An O atom (bonded to 3 Ga; 3.05 Å from the defect) at an O vacancy holding one H (charge -1; as H on metal; the missing O was bonded to 1 In and 2 Ga; nearest metals Ga at 1.7 Å, In at 1.8 Å, Ga at 2.2 Å, Ga at 3.2 Å and Ga at 3.3 Å) in indium gallium oxide (amorphous, 1 In per 5 Ga) was studied in HSE06 on r²SCAN geometries (remark: such values missed their lab check; a learned potential made the glass; metals trap two of the electrons, and in HSE06 such forms are almost never as stable as charge +1), where its C_Q (e²qQ/h) of ¹⁷O equals 6.89 MHz. An O atom (bonded to 2 Ga and 1 Zn at 1.82 to 1.93 Å) in a-InGaZnO (In:Ga:Zn = 1:4:1) (defect-free, quenched sample 8) was studied in HSE06 on r²SCAN geometries (remark: such values missed their lab check; a learned potential made the glass), where its C_Q (e²qQ/h) of ¹⁷O equals 4.41 MHz. Within HSE06 on r²SCAN geometries, an O atom (neighbours Ga at 1.82 Å (which has 4 O), In at 2.05 Å (5 O), In at 2.15 Å (6 O); 1.91 Å from the defect) at an O vacancy (charge +2; the missing O was bonded to 2 In, 1 Ga and 1 Zn; nearest metals In at 2.3 Å, In at 2.6 Å, Zn at 2.7 Å, Ga at 2.7 Å and In at 3.4 Å) in a-InGaZnO (In:Ga:Zn = 2:3:1) (remark: such values missed their lab check; a learned potential made the glass) is found to have a C_Q (e²qQ/h) of ¹⁷O of 6.11 MHz and an asymmetry parameter η of the electric field gradient tensor of 0.32. An O atom (bonded to 2 In and 2 Zn; 3.23 Å from the defect) at an O vacancy holding one H (charge +1; as H on metal; the missing O was bonded to 1 In and 3 Zn; nearest metals Zn at 2.1 Å, Zn at 2.2 Å, Zn at 2.4 Å, In at 2.4 Å and Zn at 3.1 Å) in indium zinc oxide (amorphous, 1 In per 5 Zn) was studied in r2SCAN (remark: such values missed their lab check; a learned potential made the glass; the sign means little, as η is near 1), where its C_Q (e²qQ/h) of ¹⁷O equals 4.32 MHz and its asymmetry parameter η of the electric field gradient tensor equals 0.93. Within HSE06 on r²SCAN geometries, an O atom (bonded to 4 Zn at 1.93 to 2.04 Å) in gallium zinc oxide (amorphous, 1 Ga per 2 Zn) (defect-free, quenched sample 5) (remark: such values missed their lab check; a learned potential made the glass) is found to have a C_Q (e²qQ/h) of ¹⁷O of 3.48 MHz. An O atom (bonded to 2 Ga and 1 Zn; to 3 Ga and 1 Zn without the defect; 3.97 Å from the defect) at an O vacancy (charge 0; the missing O was bonded to 3 Ga; nearest metals Ga at 1.5 Å, Ga at 1.7 Å, Ga at 2.4 Å, Ga at 3.1 Å and Ga at 3.4 Å) in gallium zinc oxide (amorphous, 5 Ga per 1 Zn) was studied in r2SCAN (remark: such values missed their lab check; a learned potential made the glass), where its C_Q (e²qQ/h) of ¹⁷O equals 2.05 MHz and its asymmetry parameter η of the electric field gradient tensor equals 0.53. Within r2SCAN, an O atom (bonded to 2 In and 2 Ga; 3.01 Å from the defect) at an O vacancy (charge +2; the missing O was bonded to 2 In and 1 Ga; nearest metals In at 1.9 Å, In at 2.3 Å, Ga at 2.6 Å, Ga at 3.1 Å and In at 3.2 Å) in amorphous In-Ga oxide (In:Ga = 1:1) (remark: such values missed their lab check; a learned potential made the glass; the sign means little, as η is near 1) is found to have a C_Q (e²qQ/h) of ¹⁷O of 2.79 MHz and an asymmetry parameter η of the electric field gradient tensor of 0.90. An O atom (bonded to 2 In and 1 Ga; 2.99 Å from the defect) at an O vacancy holding one H (charge +1; as H on metal; the missing O was bonded to 3 In; nearest metals In at 2.0 Å, In at 2.1 Å, In at 2.3 Å, Zn at 2.8 Å and Ga at 3.3 Å) in a-InGaZnO (In:Ga:Zn = 3:1:1) was studied in LAK on r²SCAN geometries (remark: such values missed their lab check; a learned potential made the glass; includes a lasting rearrangement of the glass), where its C_Q (e²qQ/h) of ¹⁷O equals 4.30 MHz. An O atom (bonded to 2 In and 3 Zn at 1.96 to 2.46 Å) in amorphous In-Zn oxide (In:Zn = 1:2) (defect-free, quenched sample 7) was studied in r2SCAN (remark: such values missed their lab check; a learned potential made the glass), where its C_Q (e²qQ/h) of ¹⁷O equals -2.12 MHz and its asymmetry parameter η of the electric field gradient tensor equals 0.64. Within LAK on r²SCAN geometries, an O atom (bonded to 1 In, 1 Ga and 2 Zn; 2.72 Å from the defect) at an O vacancy (charge 0; the missing O was bonded to 1 In, 1 Ga and 2 Zn; nearest metals Ga at 1.4 Å, Zn at 1.6 Å, Zn at 1.7 Å, In at 2.7 Å and Zn at 3.3 Å) in a-InGaZnO (In:Ga:Zn = 5:1:6) (remark: such values missed their lab check; a learned potential made the glass; the sign means little, as η is near 1) is found to have a C_Q (e²qQ/h) of ¹⁷O of -2.36 MHz. Within LAK on r²SCAN geometries, an O atom (bonded to 3 In; 2.43 Å from the defect) at an O vacancy (charge +2; the missing O was bonded to 4 In; nearest metals In at 2.6 Å, In at 2.7 Å, In at 2.7 Å, In at 2.8 Å and Zn at 3.4 Å) in indium zinc oxide (amorphous, 1 In per 1 Zn) (remark: such values missed their lab check; a learned potential made the glass; includes a lasting rearrangement of the glass; the sign means little, as η is near 1) is found to have a C_Q (e²qQ/h) of ¹⁷O of 5.22 MHz. Within HSE06 on r²SCAN geometries, an O atom (neighbours Ga at 1.86 Å (which has 4 O), In at 2.16 Å (5 O), In at 2.46 Å (6 O); 2.06 Å from the defect) at an O vacancy (charge +2; the missing O was bonded to 2 In and 1 Ga; nearest metals Ga at 2.1 Å, In at 2.4 Å, In at 2.4 Å, In at 3.5 Å and Ga at 3.7 Å) in a-InGaZnO (In:Ga:Zn = 3:2:1) (remark: such values missed their lab check; a learned potential made the glass) is found to have a C_Q (e²qQ/h) of ¹⁷O of 5.99 MHz and an asymmetry parameter η of the electric field gradient tensor of 0.35. Within HSE06 on r²SCAN geometries, an O atom (bonded to 2 In and 2 Zn; 2.79 Å from the defect) at an O vacancy holding one H (charge +1; as H on metal; the missing O was bonded to 1 In and 2 Ga; nearest metals Ga at 1.8 Å, In at 2.3 Å, Zn at 2.8 Å, Zn at 2.8 Å and Zn at 3.1 Å) in amorphous In-Ga-Zn oxide (In:Ga:Zn = 1:2:1) (remark: such values missed their lab check; a learned potential made the glass; the sign means little, as η is near 1) is found to have a C_Q (e²qQ/h) of ¹⁷O of -2.03 MHz. Within r2SCAN, an O atom (neighbours In at 2.08 Å (which has 5 O), In at 2.12 Å (5 O), In at 2.18 Å (5 O), In at 2.61 Å (6 O); 2.58 Å from the defect) at interstitial H (charge -1; as H on metal; nearest metals In at 1.9 Å, In at 1.9 Å, Ga at 2.3 Å, In at 3.2 Å and Ga at 3.3 Å) in indium gallium oxide (amorphous, 2 In per 1 Ga) (remark: such values missed their lab check; a learned potential made the glass; usually not the lowest form at this charge) is found to have a C_Q (e²qQ/h) of ¹⁷O of 3.68 MHz and an asymmetry parameter η of the electric field gradient tensor of 0.66. Within LAK on r²SCAN geometries, an O atom (bonded to 2 In, 1 Ga and 1 Zn; 3.66 Å from the defect) at an O vacancy holding one H (charge -1; as H on metal; the missing O was bonded to 3 In and 1 Zn; nearest metals In at 2.1 Å, In at 2.1 Å, In at 2.4 Å, Zn at 2.4 Å and Zn at 3.0 Å) in amorphous InGaZnO4 (remark: such values missed their lab check; a learned potential made the glass; it may ionize in a larger cell; metals trap two of the electrons, and in HSE06 such forms are almost never as stable as charge +1) is found to have a C_Q (e²qQ/h) of ¹⁷O of -3.38 MHz. An O atom (bonded to 4 In; 3.84 Å from the defect) at an O vacancy with one H 4.4 Å away (charge -1; as H on metal; the missing O was bonded to 2 In and 2 Zn; the metals nearest to the vacant site are In at 1.8 Å, In at 2.0 Å, Zn at 2.2 Å, Zn at 3.2 Å and In at 3.5 Å) in amorphous In-Zn oxide (In:Zn = 2:1) was studied in r2SCAN (remark: such values missed their lab check; a learned potential made the glass; the structure isn't a minimum in HSE06; it may ionize in a larger cell; metals trap two of the electrons, and in HSE06 such forms are almost never as stable as charge +1), where its C_Q (e²qQ/h) of ¹⁷O equals -2.79 MHz and its asymmetry parameter η of the electric field gradient tensor equals 0.62. An O atom (bonded to 1 In and 2 Ga at 1.83 to 2.22 Å) in indium gallium oxide (amorphous, 1 In per 2 Ga) (defect-free, quenched sample 4) was studied in r2SCAN (remark: such values missed their lab check; a learned potential made the glass), where its C_Q (e²qQ/h) of ¹⁷O equals 4.04 MHz and its asymmetry parameter η of the electric field gradient tensor equals 0.64. An O atom (neighbours Ga at 1.86 Å (which has 3 O), Ga at 1.91 Å (4 O), Zn at 1.98 Å (4 O); 2.84 Å from the defect) at an O vacancy holding one H (charge -1; as H on metal; the missing O was bonded to 1 Ga and 3 Zn; nearest metals Ga at 1.8 Å, Zn at 2.6 Å, Zn at 2.6 Å, Zn at 2.7 Å and Ga at 2.8 Å) in gallium zinc oxide (amorphous, 1 Ga per 1 Zn) was studied in r2SCAN (remark: such values missed their lab check; a learned potential made the glass; metals trap two of the electrons; includes a lasting rearrangement of the glass), where its C_Q (e²qQ/h) of ¹⁷O equals 5.77 MHz and its asymmetry parameter η of the electric field gradient tensor equals 0.44. Within r2SCAN, an O atom (bonded to 3 In; 3.74 Å from the defect) at interstitial H (charge +1; as a hydroxyl; nearest metals In at 2.4 Å, In at 2.6 Å, In at 2.7 Å, In at 2.9 Å and In at 3.0 Å) in amorphous In₂O₃ (remark: such values missed their lab check; a learned potential made the glass) is found to have a C_Q (e²qQ/h) of ¹⁷O of 4.85 MHz and an asymmetry parameter η of the electric field gradient tensor of 0.62. Within r2SCAN, an O atom (bonded to 2 Ga and 1 Zn; 1.71 Å from the defect) at interstitial H (charge -1; as a hydroxyl; nearest metals Ga at 2.5 Å, Zn at 2.5 Å, Zn at 2.5 Å, Zn at 2.6 Å and Ga at 2.7 Å) in amorphous Ga-Zn oxide (Ga:Zn = 2:1) (remark: such values missed their lab check; a learned potential made the glass; metals trap two of the electrons; includes a lasting rearrangement of the glass) is found to have a C_Q (e²qQ/h) of ¹⁷O of 4.58 MHz and an asymmetry parameter η of the electric field gradient tensor of 0.14. An O atom (bonded to 1 Ga and 2 Zn; 2.96 Å from the defect) at interstitial H (charge +1; as a hydroxyl; nearest metals Zn at 2.3 Å, Zn at 2.4 Å, Zn at 2.4 Å, Ga at 2.6 Å and Zn at 3.1 Å) in gallium zinc oxide (amorphous, 1 Ga per 5 Zn) was studied in LAK on r²SCAN geometries (remark: such values missed their lab check; a learned potential made the glass; includes a lasting rearrangement of the glass), where its C_Q (e²qQ/h) of ¹⁷O equals 4.36 MHz. An O atom (bonded to 3 In and 1 Zn at 1.94 to 2.28 Å) in a-InGaZnO (In:Ga:Zn = 2:1:2) (defect-free, quenched sample 6) was studied in r2SCAN (remark: such values missed their lab check; a learned potential made the glass), where its C_Q (e²qQ/h) of ¹⁷O equals -2.26 MHz and its asymmetry parameter η of the electric field gradient tensor equals 0.66. An O atom (bonded to 4 In; 3.38 Å from the defect) at an O vacancy holding one H (charge -1; as H on metal; the missing O was bonded to 4 In; nearest metals In at 2.0 Å, In at 2.3 Å, In at 2.3 Å, In at 2.3 Å and In at 3.6 Å) in amorphous In-Ga oxide (In:Ga = 3:1) was studied in r2SCAN (remark: such values missed their lab check; a learned potential made the glass; it may ionize in a larger cell; metals trap two of the electrons, and in HSE06 such forms are almost never as stable as charge +1), where its C_Q (e²qQ/h) of ¹⁷O equals -1.58 MHz and its asymmetry parameter η of the electric field gradient tensor equals 0.56. An O atom (neighbours Ga at 1.84 Å (which has 4 O), Ga at 1.86 Å (4 O), Ga at 1.87 Å (3 O); 2.72 Å from the defect) at interstitial H (charge -1; as H on metal; nearest metals Ga at 1.5 Å, Ga at 2.6 Å, Ga at 2.6 Å, Ga at 2.7 Å and Ga at 3.4 Å) in amorphous Ga₂O₃ was studied in LAK on r²SCAN geometries (remark: such values missed their lab check; a learned potential made the glass; usually not the lowest form at this charge), where its C_Q (e²qQ/h) of ¹⁷O equals 4.91 MHz and its asymmetry parameter η of the electric field gradient tensor equals 0.23. An O atom (bonded to 4 In; 3.50 Å from the defect) at interstitial H (charge +1; as a hydroxyl; nearest metals In at 2.6 Å, In at 2.7 Å, In at 2.7 Å, In at 2.8 Å and In at 2.8 Å) in indium zinc oxide (amorphous, 5 In per 1 Zn) was studied in r2SCAN (remark: such values missed their lab check; a learned potential made the glass), where its C_Q (e²qQ/h) of ¹⁷O equals -2.52 MHz and its asymmetry parameter η of the electric field gradient tensor equals 0.31. An O atom (bonded to 2 Ga and 2 Zn; 2.60 Å from the defect) at an O vacancy with one H 3.8 Å away (charge -1; as H on metal; the missing O was bonded to 1 In, 1 Ga and 2 Zn; the metals nearest to the vacant site are Zn at 1.6 Å, In at 1.6 Å, Zn at 2.1 Å, Zn at 2.4 Å and Ga at 2.9 Å) in a-InGaZnO (In:Ga:Zn = 1:1:4) was studied in LAK on r²SCAN geometries (remark: such values missed their lab check; a learned potential made the glass; it may ionize in a larger cell; metals trap two of the electrons, and in HSE06 such forms are almost never as stable as charge +1), where its C_Q (e²qQ/h) of ¹⁷O equals 3.25 MHz. Within HSE06 on r²SCAN geometries, an O atom (bonded to 4 In; 3.26 Å from the defect) at interstitial H (charge -1; as H on metal; nearest metals In at 1.8 Å, Zn at 2.0 Å, In at 2.6 Å, Ga at 3.0 Å and Ga at 3.2 Å) in amorphous In-Ga-Zn oxide (In:Ga:Zn = 4:1:1) (remark: such values missed their lab check; a learned potential made the glass; usually not the lowest form at this charge; the sign means little, as η is near 1) is found to have a C_Q (e²qQ/h) of ¹⁷O of -2.03 MHz.